Formula & Symmetry & Case & measured & Method & Remark & Mean electron mass [m_e] \\
\hline
ordered PbS₀.₅Se₀.₅ & P3m1, #156 & - & - & DFT-PBEsol & - & 0.28 \\
SnZr₂HfS₈ & I4̄, #82 & 2 GPa & - & DFT-PBEsol & - & 0.50 \\
Mg3CdZn2O6 & Cm & +1% biaxial strain in the (001) plane & - & DFT-PBE & - & 0.25 \\
Sc2InAlO6 & P-6m2 & on the lattice of Sc2GaAlO6 & - & mBJ & - & 0.77 \\
TaBiPb₂O₆ & Amm2, #38 & - & - & DFT-PBEsol & - & 0.53 \\
zirconium silicate & P4̄2₁m, #113 & 2.5 GPa & - & DFT-PBE & doubtful & 2.55 \\
Ba3ZrTi2O9 & Cmm2 & -0.8% biaxial strain in the (100) plane & - & DFT-PBEsol & - & 0.60 \\
MnLi₂O₂F & Cc, #9 & (001) in-plane biaxial strain of +2% & - & DFT-PBEsol & doubtful: the gap is so narrow that the bands may be inverted & 0.63 \\
Tl₂Cs₃Cl₅ & P4/mmm, #123 & - & - & DFT-PBEsol & - & 0.45 \\
ZrHfGe₂O₈ & C2/m, #12 & - & - & DFT-PBEsol & doubtful & 1.01 \\
TaNbO5 & Pmm2 & - & - & rSCAN & - & 0.71 \\
hafnium silicate & F4̄3m, #216 & - & - & DFT-PBEsol & - & 0.65 \\
VNb₂TaO₁₀ & Pm, #6 & - & - & DFT (LDA) & doubtful & 2.12 \\
wurtzite gallium phosphide & P6₃mc, #186 & under uniaxial strain of +1.5% in the [11̄00] direction & GaP (F-43m): electron mass = 0.25 m_e (n-type, cyclotron mass, B along [100], pulsed-field cyclotron resonance) & TASK & doubtful & 0.32 \\
Al₂B₂N₃P & Cm, #8 & - & - & RPBE & - & 0.50 \\
MoWS₃Se & Cm, #8 & (100) in-plane biaxial strain of -2% & - & PBE+D3(BJ) & doubtful & 0.49 \\
MgLaYO4 & I4mm & at 2 GPa & - & DFT-PBEsol & - & 0.53 \\
Pb3Zn2S3Se2 & R3m & on the lattice of Cd3Zn2S3Se2 & - & DFT-PBEsol & doubtful: a control may not isolate what it is meant to, or may not be quite as described & 0.61 \\
Sn₂ZrS₆ & C2/m, #12 & (001) in-plane biaxial strain of -0.75% & - & DFT-PBEsol & - & 0.70 \\
La₄O₃S₃ & P2/m, #10 & - & - & DFT-PBEsol & - & 0.75 \\
HfZr2TiO8 & I-4 & - & - & DFT-PBE & - & 2.81 \\
AlGa₅P₃As₃ & Pmm2, #25 & under uniaxial strain of +1% in the [001] direction & - & DFT-PBE & doubtful & 0.08 \\
phosphorus pentafluoride & P6₃/mmc, #194 & applied [11̄00]–[0001] shear of +4.5% & - & r2SCAN+D3(BJ) & - & 0.69 \\
CdZnSeTe & Pmm2, #25 & - & - & DFT-PBEsol & - & 0.06 \\